Calculated properties

CH3CH(CH3)C(CH3)CH3 adsorbate on Ru(10-11)
functional: RPBE//rev-vdW-DF2
remark: the same calculation in rev-vdW-DF2 missed its lab check
formation energy relative to CH4(g) and H2(g): 5.46 eV

elementary step Ti(CH3)Cl2* + AlH3Cl* → TiH(CH3)Cl2* + AlH2Cl* on Al-terminated Al3Ti(110)
functional: harmonic transition-state theory on RPBE//rev-vdW-DF2
base-10 logarithm of the per-site forward rate constant in s⁻¹ at 200 °C and unit coverages: 9.6
base-10 logarithm of the per-site forward rate constant in s⁻¹ at 300 °C and unit coverages: 10.2
base-10 logarithm of the per-site forward rate constant in s⁻¹ at 400 °C and unit coverages: 10.6
log10 of the reverse rate constant in s⁻¹ at 300 °C, per site at unit coverages: 6.3

Al2SiO5 in the amorphous state, reaction Si-O + H2O → Si-OH + H-O of one molecule with one Si-O bond, at one 1.61 Å bond picked for a low product, with the attacked Si bonded to 4 O, and the leaving O to 1 Si and 1 Al at an angle of 113° to the bond, before the molecule comes
functional: r²SCAN+rVV10
remark: a learned potential made the glass
QTAIM charge of the attacked Si center: 3.22 e
Bader charge on the leaving O atom: -1.62 e

amorphous Si3N4 with 4.3 NH2 and 4.3 NH per nm², reaction [C2H2N3]* + MoO2Cl2 → Cl* + [C2H2N3]MoO2Cl at a full inhibitor layer of 1,2,4-triazole (bound by triazole + NH2* → C2H2N3* + NH3; 3.4 per nm²), 1.16 nm² cell, gas at 10 Pa
functional: transition-state theory on rev-vdW-DF2//r²SCAN+rVV10
remark: not checked against measurements; an unconfirmed saddle; its edge-sharing tetrahedra may be unusually reactive; one patch of a glass that a learned potential made; the slab has a lower form; with estimated vibrations
log10 of the net rate per site in s⁻¹ at 250 °C, for this reaction in the absence of competing ones: -7.9
log10 of the net rate per site in s⁻¹ at 400 °C, for this reaction in the absence of competing ones: -6.3
log10 of the net rate per site in s⁻¹ at 550 °C, for this reaction in the absence of competing ones: -5.2